Simulation summary

Within r2SCAN, As1 Ge8 Mg8 N31 Sn8 Zn8 (space group P1) is found to have a bulk modulus K of 150 GPa. Within r2SCAN, Fe3Rh2Ga (space group P4/mmm) is found to have a bulk modulus K of 204 GPa. Within r2SCAN, C18 Si17 Ta36 Tl1 (space group P-6m2) is found to have a bulk modulus K of 232 GPa. LaDyO2Cl2 (space group P21/m) was studied in r2SCAN+rVV10, where its bulk modulus K equals 81 GPa. RbCr2Te4 (space group R-3m) was studied in r2SCAN+D4, where its bulk modulus K equals 38 GPa. As5 S1 Th3 (space group Pmmn) was studied in r2SCAN, where its bulk modulus K equals 96 GPa. Within r2SCAN, As2 Li2 Mn3 Rb1 Sb1 (space group P4/nmm) is found to have a bulk modulus K of 31 GPa. Within r2SCAN, Sb8 Se10 Ta55 (space group C2) is found to have a bulk modulus K of 99 GPa. Mo1 O3 Tl1 (space group Pm-3m) was studied in r2SCAN+rVV10, where its bulk modulus K equals 213 GPa. Within r2SCAN, Mg6GeSe8 (space group Fm-3m) is found to have a bulk modulus K of 57 GPa. Within PBEsol, B48 Hf11 Mg11 Na1 Ti1 (space group P6/mmm) is found to have a bulk modulus K of 185 GPa. Within r2SCAN, CsTi12Mo3C12O6 (space group P-62m) is found to have a bulk modulus K of 124 GPa.